Task: estimate the DFT (r2SCAN) result for LiGa3O2F6 (space group P-3m1).
Answer: ε_s 7.4

Task: estimate the r²SCAN+rVV10 result for SrZnSiSe4 (space group I222).
Answer: mean atomic volume 25.9 Å^3/atom

Task: estimate the hybrid DFT (HSE06) result for cubic SrCl2.
Answer: calculated E_gap 6.66 eV
Measurements on it find a band gap of 7.5 eV.

Task: estimate the Boltzmann equation in PET-MAD, on a structure that the potential relaxed and DFT didn't result for Ba2CdP2 (space group Cmc21) (temperature: 300).
Answer: average κ_L at room temperature (MLIP, BTE) 1.77 W m-1 K-1, largest principal value of the lattice thermal conductivity tensor at room temperature (machine learning interatomic potential, phonon BTE) 2.53 W m-1 K-1, lattice contribution to the thermal conductivity at room temperature, minimized over direction (Boltzmann equation, ML interatomic potential) 1.13 W m-1 K-1, ratio of maximum to minimum directional lattice thermal conductivity at room temperature from the Boltzmann transport equation with a machine learning interatomic potential 2.25, average lattice thermal conductivity without isotope scattering at room temperature from the Boltzmann transport equation with a machine-learned interatomic potential 1.78 W m-1 K-1 and phonon ⟨Γ/ω⟩ at room temperature (MLIP, BTE) 2.0 %